Compound	Symmetry	Method	Total magnetic moment per atom [Bohr magnetons per atom]
BPt	R-3m	DFT (r2SCAN)	0.0